First-principles data

At the WC level, B2 HfRu shows a density of states within about 0.2 eV of the Fermi level of 0.217 states/eV per atom and a mean Fermi velocity of 6.512 10⁵ m/s.

According to r2SCAN, TaHf₂N₃ [P6̄m2] has a density of states within about 0.2 eV of the Fermi level of 0.580 states/eV per atom.

According to LDA, C15 Au₂Bi (under an applied pressure of 2 GPa) has a density of states within about 0.2 eV of the Fermi level of 0.223 states/eV per atom.

At the LDA level, LaZn₅ [P6/mmm] shows a density of states within about 0.2 eV of the Fermi level of 0.396 states/eV per atom.